Formula, Case, Functional, Remark, Core-electron binding energy shift ΔCEBE of In 3d from the In mean in the defect-free film [eV]
non-crystalline InGaZnO4 formed by cooling at 270 kelvin per picosecond, "In atom (neighbours O at 2.04, 2.10, 2.23, 2.29, 2.33 and 2.63 Å; nearest metal Ga at 2.92 Å; 3.8 Å from the defect) at an O vacancy (charge +2; the missing O was bonded to 1 In, 1 Ga and 1 Zn; nearest metals Ga at 1.7 Å, Zn at 2.4 Å, In at 2.9 Å, Zn at 3.1 Å and In at 3.6 Å)", LAK ΔSCF on r2SCAN geometries, "not checked against measurements; a learned potential made the glass; the structure isn't a minimum in HSE06; without the cell's charged background, about 0.2 eV higher per unit of positive charge", 0.36